Co1 Cu1 Pt1 [Imm2, orthorhombic]
functional: DFT (PBEsol)
remark: doubtful: the average over energy may be far from the value at the Fermi level itself, and can even change the other way
average DOS within approximately ±0.4 eV of the Fermi level: 1.009 states/eV per atom

Ga1 Si1 Sr1 [Pmma, orthorhombic], (1,1) superlattice
functional: DFT (r2SCAN)
average volume per atom: 23.7 Å³/atom